Computed values

## hydroxylated anatase TiO₂(001) at a terminal OH coverage of 4.7 nm⁻², Ti atom (in C7H11NTi; bonded to N and 5 C, and to 2 O of the surface) of the adsorbed product of the step O-H* + O-Ti(C5H5)(NMe2)2* → (O)2Ti(C5H5)(NMe2)* + HNMe2 (earlier: TiCp(NMe2)3 binds at O-H and loses NMe2 as HNMe2), adsorbate coverage of 0.78 per nm²
HSE06 ΔSCF on r2SCAN+rVV10 geometries results
remark: its lab check passed, but had no case like this; the real surface's full reconstruction is left out; its calibration, in a metal, may not carry over; the product may have lower forms; less sure for a transition metal in a compound
Ti 2p3/2 BE (vs. E_vac of the adsorbate-free surface, one-point calibration to experiment): 461.88 eV

## bare Mo(110), band of the symmetric C-H stretch of CH3 bonded to N (one mode per cell) at the reacting site after the step NMe2* → MeN=CH2* + H* (earlier: NMe2 is adsorbed alone), 1.1 nm² cell
rev-vdW-DF2 results
remark: the product may have lower forms
d_avg of the bonds involved in the stretching mode: 1.105 Å

## hafnium(IV) oxide (Pca2₁, #29), carbon-magnesium pair (CO–MgHf), charge +4, at a 4-fold site of O, C1 symmetry, local vibrational mode: the 3rd highest of 4, mostly of atoms other than the defect's C and Mg
DFT (r2SCAN) results
remark: its lab check passed, but had no case like this
harmonic frequency: 1077 cm-1

## nitrided SiO₂ on Si₀.₇₅Ge₀.₂₅(110) pseudomorphically strained to Si, N atom (bonded to 3 Si at 1.72 to 1.75 Å; 0.0 Å from the defect's centre; 0.2 Å into the Si0.75Ge0.25 from the interface) at an N dangling bond (backed by two Si) (charge 0; spin moment 1 μB; 0.2 Å into the Si0.75Ge0.25 from the interface) in a stack
HSE06 ΔSCF results
remark: atoms' shifts narrowly missed their lab check; one small model of the interface; the mean of any spin-split line; the defect has rebonded away from its first site
ΔBE (N 1s, same atom, with defect minus without): 0.08 eV

## iridium (Fm3̄m, #225), cleavage through a sheet of Ag on Ir sites in the (111) plane, Ag at the cleaved surface after relaxation, Ag areal density 3.91 nm⁻², i.e. 1 per 4 in-plane primitive cells, uncharged cell, interlayer spacing 2.22 Å at the cut
DFT (r2SCAN) results
electron work function (of the face with Ag): 5.30 eV

## H-terminated Si(100)-(2×1) (one H per dimer atom), band of the antisymmetric Mo-Cl stretch of Cl bonded to Mo (mixed with the motion of the slab's own bonds; 2 modes per cell) at the reacting site after the step Si-H* + MoOCl4 → Si-MoOCl3* + HCl, 1.2 nm² surface cell
DFT (PBEsol) results
remark: the product may have lower forms; less sure, as it couples to atoms that were held
harmonic vibrational frequency (intensity-weighted average): 376 cm-1

## single Al adatom at a B-type step on Al(111) with Ti in every other edge site
r2SCAN+rVV10 results
remark: this method missed its lab check on barriers; the slab's magnetism may be an artefact; the added element's arrangement is assumed
barrier to adatom hopping along the ascending step edge, on the lower terrace side: 0.347 eV
energy barrier for an adatom at the upper step edge to hop down to the lower terrace: 0.380 eV
Ea for step descent by exchange (initial state at the upper step edge): 0.009 eV

## the reaction Rh(acac)(cod)* → Rh(cyclo[CH2CH2CHCHCH2CHCHCH])(acac)* + H* on Rh(211) precovered with 1.1 acac per nm², 1.78 nm² cell, acac: acetylacetonate, cod: 1,5-cyclooctadiene
harmonic transition-state theory on rev-vdW-DF2 results
remark: this method missed its lab check on clean surfaces' barriers; may be too fast, as any rise to the separated fragments isn't counted
lg(k_fwd/s⁻¹) at 200 °C: 8.8
lg(k_fwd/s⁻¹) at 300 °C: 9.6
lg(k_fwd/s⁻¹) at 400 °C: 10.1
log10 of the probability of reaction per impinging gas molecule at 300 °C, provided the layer does not block it: 0.0

## amorphous In-Ga-Zn oxide (In:Ga:Zn = 1:4:1), O atom (neighbours Ga at 1.85 Å (which has 4 O), Ga at 1.88 Å (4 O), Ga at 1.89 Å (4 O); 2.5 Å from the defect) at an O vacancy holding one H (charge +1; as H on metal; the missing O was bonded to 3 Ga; nearest metals Ga at 1.8 Å, Ga at 2.0 Å, Ga at 2.5 Å, Ga at 3.4 Å and In at 3.6 Å)
LAK on r2SCAN geometries results
remark: such values missed their lab check; a learned potential made the glass
¹⁷O NMR quadrupolar coupling parameter C_Q: 5.02 MHz
quadrupolar asymmetry parameter ηQ: 0.29

## vanadium aluminium carbide (P6₃/mmc, #194), niobium interstitial (Nbᵢ)
DFT (r2SCAN) results
remark: not checked against measurements; it pushes an atom of V off its site
solution energy of Nb relative to bulk Nb: 4.21 eV

## adsorbate-free Pt(111) surface, ordered monolayer of the phosphonic acid C10H6F17O3P (R-PO(OH)2 → RPO3H* + ½ H2, R = 1H,1H,2H,2H-perfluorodecyl), 3.75 × 10¹⁴ molecules/cm², 1 per cell
rev-vdW-DF2 results
remark: this kind of calculation missed its lab check
monolayer thickness (top atom of the uncoated surface to top atom of the molecules, excluding H): 15.4 Å

## Zn₂SiO₄ glass, reaction Si-O + H2 → Si-H + H-O of one molecule with one Si-O bond, one reaction site chosen for a low transition state: 1.6 Å bond, attacked Si 4-fold coordinated by O, leaving O linked to 1 Si and 1 Zn at 109° from the bond
r2SCAN+rVV10 results
remark: this method missed its lab check on reaction energies; a learned potential made the glass; other bonds change too; the search is unsure in glasses with a metal; reducing the cations instead may be far more favourable
net reaction energy E_rxn (reference: molecule in vacuum and empty glass matrix, negative values favorable): 0.42 eV

## F_O in amorphous In-Ga-Zn-O (In:Ga:Zn = 1:3:2), on a threefold-coordinated O site with Ga neighbors at 1.87, 1.87 and 1.88 Å in the pristine host
hybrid DFT (HSE06) results
remark: a learned potential made the glass; not checked against measurements; one site in one model
Fermi level, counted upwards from the conduction band minimum, at which the ion takes two electrons and parts into a neutral O vacancy and a distant ion (charge +1): 0.42 eV

## cleavage of the Si-N bond in Si(NH₂)₂(OH)-N(SiH₃)₂ (Si3N4 cluster model) by aqueous HF in the presence of HCl, with 3 extra waters treated explicitly, 1 mol L⁻¹ preassembled etchant, via an associative path other than the lowest path identified
ωB97M-V/C-PCM//B3LYP-D4 results
remark: this method missed its lab check; ωB97M-V's Si-N barriers are far below those from measured etch rates
largest free energy barrier at 25 °C measured from the reactants or any preceding minimum: 60.9 kJ mol⁻¹

## monoclinic (P21/c) Hf0.5Zr0.5O2 with Sr on 6.25% of the cation sites and W on 6.25% of the cation sites, stress-free, one quasi-random Hf14Zr14Sr2W2O64 cell
DFT-LDA results
remark: not checked against measurements
shortest pseudocubic lattice parameter: 5.093 Å
intermediate pseudo-cubic cell parameter: 5.187 Å
long-axis lattice parameter of the pseudocubic cell: 5.230 Å

## alpha-quartz GeO2 (P3121), N on O's site next to interstitial H, charge +1, spin 1/2, about C1 symmetry, nucleus: Ge with 3 O at 1.71 to 1.73 Å and 1 N at 1.91 Å, 1.91 Å from the atom with the most spin, mean of 2 alike
r2SCAN on HSE06 geometries results
remark: the isotropic part lacks core polarization
isotropic hyperfine coupling A_iso of the ⁷³Ge nucleus: 12.7 MHz
anisotropic ⁷³Ge hyperfine coupling constant b (A∥ = a + 2b): 0.66 MHz